* BaPd$_{2}$Ag$_{4}$ [#139]: PBEsol near-Fermi-level density of states (DOS, window half-width ≈ 0.4 eV) 0.354 states/eV per atom
* Na$_{3}$Ca$_{2}$BiO$_{6}$ [#70]: DD-r2SCANH calculated E$_{LUMO}$ − E$_{HOMO}$ 4.317 eV